crystal, space group, method, remark, net magnetic moment μ [μB per atom]
LuGe, P-62m, DFT (r2SCAN), -, 0.00
copper metasilicate (CuSiO3), No. 12, r²SCAN+U+rVV10, -, 0.05
Ta2Te2O11, C2/c, hybrid DFT (HSE06), -, 0.00
Cs2HgSiTe4, No. 2, r²SCAN+rVV10, -, 0.00
CoAl3O6, No. 146, DFT (r2SCAN), -, 0.00
Ta6Ru6AsTe23, No. 8, DFT (r2SCAN), -, 0.00
PbMg2O4, No. 91, hybrid DFT (HSE06), -, 0.00
Mg4W3O14, No. 2, r²SCAN+U, the magnetic order is undecided, 0.05